DFT results

* VCr₃Al₂ [P4mm, no. 99]: DFT-r2SCAN E_f -0.17 eV per atom
* Rb₂PdI₂Br₄ [I4/mmm, no. 139]: r2SCAN+rVV10 calculated band-gap energy 0.49 eV
* NbV₂C [Cmcm, no. 63]: DFT-r2SCAN stiffness coefficient c11 471 GPa, stiffness coefficient c12 156 GPa, stiffness coefficient c13 158 GPa, stiffness coefficient c22 410 GPa, stiffness coefficient c23 175 GPa, stiffness coefficient c33 451 GPa
* Ac₅Ta₂O₁₂ [C2/m, no. 12]: DFT-r2SCAN total magnetic moment per atom 0.00 μ_B/atom
* Ca4U2O9 [P-3c1]: r2SCAN+U E_f -3.45 eV per atom
* KAm₂Cl₆ [P3̄1m, no. 162]: r2SCAN+rVV10 Am spin moment magnitude (with SOC) 5.98 μ_B, net spin moment with SOC 12.70 μB per formula unit
* La₄AgGeN [Cmcm, no. 63]: DFT-r2SCAN real part of the dielectric function at 633 nm 0.09, imaginary permittivity ε″ at 633 nm 14
* Li₂NpSe₃ [Cmmm, no. 65]: DFT-r2SCAN density of states effective mass for electrons 9.2 m₀, effective density of states in the conduction band at 300 K 7e+20 per cm³, gap to the next-higher conduction band in the same spin channel 0.01 eV, hole mass 1.6 m₀, hole DOS effective mass 2.1 m₀, effective valence band density of states (300 K) 7.5e+19 per cm³